crystal  symmetry  system  method  calculated band gap [eV]
trigonal Zr<sub>3</sub>NbAl<sub>2</sub>C<sub>2</sub>  P3m1, No. 156  -1% isotropic strain within the (0001) plane  BEEF-vdW  0.00